DFT results

r²SCAN gives Au5In (space group R32) a reflectance at a wavelength of 450 nm of 54 %, a reflectance at a wavelength of 550 nm of 76 %, a reflectance at a wavelength of 633 nm of 85 % and a reflectance at a wavelength of 650 nm of 85 %.
r²SCAN predicts that MgZrRhPd (space group F-43m) has a reflectance at a wavelength of 450 nm of 45 %, a reflectance at a wavelength of 550 nm of 41 %, a reflectance at a wavelength of 633 nm of 40 % and a reflectance at a wavelength of 650 nm of 40 %.
r²SCAN predicts that V6IrSb (space group Pm-3) has a reflectance at a wavelength of 450 nm of 64 %, a reflectance at a wavelength of 550 nm of 66 %, a reflectance at a wavelength of 633 nm of 64 % and a reflectance at a wavelength of 650 nm of 65 %.
r²SCAN predicts that Zr6RhP2 (space group P-62m) has a reflectance at a wavelength of 450 nm of 53 %, a reflectance at a wavelength of 550 nm of 58 %, a reflectance at a wavelength of 633 nm of 57 % and a reflectance at a wavelength of 650 nm of 59 %.
r²SCAN predicts that Ca3RhN3 (space group P6_3/m) has a reflectance at a wavelength of 450 nm of 30 %, a reflectance at a wavelength of 550 nm of 28 %, a reflectance at a wavelength of 633 nm of 23 % and a reflectance at a wavelength of 650 nm of 22 %.
r²SCAN gives Sc3Co2 (space group P-3m1) a reflectance at a wavelength of 450 nm of 48 %, a reflectance at a wavelength of 550 nm of 52 %, a reflectance at a wavelength of 633 nm of 52 % and a reflectance at a wavelength of 650 nm of 52 %.
r²SCAN predicts that HfGe (space group Pnma) has a reflectance at a wavelength of 450 nm of 45 %, a reflectance at a wavelength of 550 nm of 49 %, a reflectance at a wavelength of 633 nm of 51 % and a reflectance at a wavelength of 650 nm of 52 %.
r²SCAN gives La2In3Al2 (space group C2/m) a reflectance at a wavelength of 450 nm of 60 %, a reflectance at a wavelength of 550 nm of 61 %, a reflectance at a wavelength of 633 nm of 60 % and a reflectance at a wavelength of 650 nm of 60 %.
r²SCAN gives Ca2MgAg3Al4 (space group P-4m2) a reflectance at a wavelength of 450 nm of 51 %, a reflectance at a wavelength of 550 nm of 59 %, a reflectance at a wavelength of 633 nm of 71 % and a reflectance at a wavelength of 650 nm of 72 %.
r²SCAN predicts that Ag3Zn2Al (space group P4/mmm) has a reflectance at a wavelength of 450 nm of 67 %, a reflectance at a wavelength of 550 nm of 64 %, a reflectance at a wavelength of 633 nm of 62 % and a reflectance at a wavelength of 650 nm of 62 %.
r²SCAN predicts that Pt3AuSn6 (space group R-3m) has a reflectance at a wavelength of 450 nm of 64 %, a reflectance at a wavelength of 550 nm of 60 %, a reflectance at a wavelength of 633 nm of 58 % and a reflectance at a wavelength of 650 nm of 58 %.
r²SCAN gives SmMg2Cu9 (space group P6_3/mmc) a reflectance at a wavelength of 450 nm of 60 %, a reflectance at a wavelength of 550 nm of 64 %, a reflectance at a wavelength of 633 nm of 76 % and a reflectance at a wavelength of 650 nm of 78 %.
r²SCAN gives Ba4Pt3Ga (space group Pmm2) a reflectance at a wavelength of 450 nm of 41 %, a reflectance at a wavelength of 550 nm of 42 %, a reflectance at a wavelength of 633 nm of 44 % and a reflectance at a wavelength of 650 nm of 44 %.
r²SCAN predicts that LaCuAu4Ga2 (space group R-3m) has a reflectance at a wavelength of 450 nm of 52 %, a reflectance at a wavelength of 550 nm of 64 %, a reflectance at a wavelength of 633 nm of 69 % and a reflectance at a wavelength of 650 nm of 71 %.
r²SCAN gives Sc2Mn3RhSi4 (space group P-4m2) a reflectance at a wavelength of 450 nm of 50 %, a reflectance at a wavelength of 550 nm of 49 %, a reflectance at a wavelength of 633 nm of 53 % and a reflectance at a wavelength of 650 nm of 53 %.
r²SCAN predicts that YZn3Ga (space group I4mm) has a reflectance at a wavelength of 450 nm of 49 %, a reflectance at a wavelength of 550 nm of 48 %, a reflectance at a wavelength of 633 nm of 49 % and a reflectance at a wavelength of 650 nm of 50 %.